## GeLi2S2Se2Zn [Pc]
r²SCAN+rVV10 results
magnetic moment per atom: 0.00 μB/atom

## K3Sc3Se4Te2 [P-3m1]
r²SCAN+rVV10 results
calculated band gap: 0.45 eV